cubic KCuGe [P213] by r²SCAN -> volume 24.2 Å³/atom
monoclinic RbNb4O10 [P21/c] by r²SCAN -> volume 17.0 Å³/atom
tetragonal MnFe3Al4 [I4/mmm] by r²SCAN -> volume 12.8 Å³/atom
tetragonal Pb15MoO16 [I4mm] by r²SCAN -> volume 20.9 Å³/atom
rhombohedral Ti8C4H [R-3m] by r²SCAN -> volume 12.3 Å³/atom
orthorhombic Ge2SiO6 [Ibam] by HSE -> volume 15.5 Å³/atom
Pa2GeO6 [Cm] by r²SCAN -> volume 13.3 Å³/atom
rhombohedral FeNi2Ir2 [R-3m] by r²SCAN -> volume 12.6 Å³/atom